Calculations on perovskite (SrTiO3)_8 containing 2 Sr-site La and 2 Ti-site Sc (one quasi-random cell, stress-free, space group Cc, pseudocubic axes a ≤ b ≤ c) with DFT (PBEsol) (remark: the same calculation in r2SCAN+rVV10 missed its lab check; the cell is polar, so this may be a frozen ferroelectric's response; its symmetry isn't settled; omits the quantum motion that keeps real SrTiO3 non-polar) yield a soft-mode frequency along the a axis of 144 1/cm, a frequency of the b-polarised soft phonon of 144 1/cm, a soft-mode frequency along the c axis of 59 1/cm, a soft-mode fraction of the ionic dielectric constant along a of 0.15, a fractional soft-mode contribution to ε_ion along b of 0.15 and a proportion of the ionic dielectric response along c arising from the soft phonon of 0.10.
Calculations on rutile TiO2 with 2 Ti replaced by Al and 1 oxygen vacancy in a supercell of 8 formula units (lowest arrangement found, (101) film at -1% biaxial strain, space group P1, the ideal rutile cell's axes) with r2SCAN+rVV10 (remark: this method missed its lab check; r2SCAN+rVV10 missed a lab check of how strain shifts anatase's soft mode; undoped rutile TiO2 comes out much too soft) yield a soft-mode frequency along the a axis of 278 1/cm, a frequency of the b-polarised soft phonon of 278 1/cm, a soft-mode frequency along the c axis of 157 1/cm, a soft-mode fraction of the ionic dielectric constant along a of 0.16, a fractional soft-mode contribution to ε_ion along b of 0.12 and a proportion of the ionic dielectric response along c arising from the soft phonon of 0.52.
With DFT (PBEsol), we obtain for anatase TiO2:In,H (1 In replacing Ti, 1 interstitial H, 8-formula-unit cell) (lowest arrangement found, stress-free, space group Cm, the ideal anatase cell's axes a ≤ b) (remark: the same calculation in r2SCAN+rVV10 missed its lab check) a soft-mode frequency along the a axis of 101 1/cm, a frequency of the b-polarised soft phonon of 57 1/cm, a soft-mode frequency along the c axis of 103 1/cm, a soft-mode fraction of the ionic dielectric constant along a of 0.41, a fractional soft-mode contribution to ε_ion along b of 0.19 and a proportion of the ionic dielectric response along c arising from the soft phonon of 0.14.
With DFT (PBEsol), we obtain for a superlattice of alternating rutile TiO2 and SnO2 layers in the (110) orientation (1 and 3 cation planes in turn, stress-free, space group Pm, the ideal rutile cell's axes a ≤ b) (remark: the same calculation in r2SCAN+rVV10 missed its lab check; undoped rutile TiO2 comes out much too soft) a soft-mode frequency along the a axis of 213 1/cm, a frequency of the b-polarised soft phonon of 213 1/cm, a soft-mode frequency along the c axis of 66 1/cm, a soft-mode fraction of the ionic dielectric constant along a of 0.13, a fractional soft-mode contribution to ε_ion along b of 0.13 and a proportion of the ionic dielectric response along c arising from the soft phonon of 0.34.
With DFT-LDA, we obtain for the anatase polymorph of TiO2 ((112) film at -3% biaxial strain, space group C2/c, the ideal anatase cell's axes a ≤ b) (remark: the same calculation in r2SCAN+rVV10 missed its lab check; r2SCAN+rVV10 missed a lab check of how strain shifts anatase's soft mode) a soft-mode frequency along the a axis of 238 1/cm, a frequency of the b-polarised soft phonon of 238 1/cm, a soft-mode frequency along the c axis of 363 1/cm, a soft-mode fraction of the ionic dielectric constant along a of 0.44, a fractional soft-mode contribution to ε_ion along b of 0.44 and a proportion of the ionic dielectric response along c arising from the soft phonon of 0.94.
Calculations on perovskite-type BaZrO3 ((110) film at 0% biaxial strain, space group C2/c, pseudocubic axes a ≤ b) with r2SCAN+rVV10 (remark: this method missed its lab check; its symmetry isn't settled; r2SCAN+rVV10 missed a lab check of how strain shifts anatase's soft mode) yield a soft-mode frequency along the a axis of 112 1/cm, a frequency of the b-polarised soft phonon of 114 1/cm, a soft-mode frequency along the c axis of 112 1/cm, a soft-mode fraction of the ionic dielectric constant along a of 0.13, a fractional soft-mode contribution to ε_ion along b of 0.50 and a proportion of the ionic dielectric response along c arising from the soft phonon of 0.39.
Calculations on rutile TiO2 with 1 Ti replaced by Pb and 1 oxygen vacancy in a supercell of 16 formula units (lowest arrangement found, stress-free, space group Cm, the ideal rutile cell's axes a ≤ b) with r2SCAN+rVV10 (remark: this method missed its lab check; the rutile cell is partly reconstructed; the rutile cell can't hold a distortion that may lower it; the cell is polar, so this may be a frozen ferroelectric's response; undoped rutile TiO2 comes out much too soft) yield a soft-mode frequency along the a axis of 163 1/cm, a frequency of the b-polarised soft phonon of 163 1/cm, a soft-mode frequency along the c axis of 60 1/cm, a soft-mode fraction of the ionic dielectric constant along a of 0.35, a fractional soft-mode contribution to ε_ion along b of 0.35 and a proportion of the ionic dielectric response along c arising from the soft phonon of 0.48.
With DFT (PBEsol), we obtain for perovskite NaTaO3 ((001) film at +1% biaxial strain, space group P21/m, pseudocubic axes a ≤ b) (remark: the same calculation in r2SCAN+rVV10 missed its lab check; r2SCAN+rVV10 missed a lab check of how strain shifts anatase's soft mode; the soft mode is very sensitive to the pseudopotentials) a soft-mode frequency along the a axis of 51 1/cm, a frequency of the b-polarised soft phonon of 29 1/cm, a soft-mode frequency along the c axis of 29 1/cm, a soft-mode fraction of the ionic dielectric constant along a of 0.15, a fractional soft-mode contribution to ε_ion along b of 0.98 and a proportion of the ionic dielectric response along c arising from the soft phonon of 0.19.